Simulation summary

With DFT-PBE, we obtain for TaAl3 (Cmmm, orthorhombic) (constrained to the TaW3 lattice) a density of states within about 0.2 eV of the Fermi level of 0.488 states/eV per atom and a mean Fermi velocity of 6.351 10⁵ m/s. Calculations on NaTiSe2 (R-3m) with DFT (LDA) yield a density of states within about 0.2 eV of the Fermi level of 0.658 states/eV per atom, a mean Fermi velocity of 2.944 10⁵ m/s and a largest spin moment on one atom of 0.000 μB.